First-principles data

When Fe₂Li₅Ni₅O₁₂ [C2] is calculated with r2SCAN, the magnetization M is 0.71 μ_B/atom.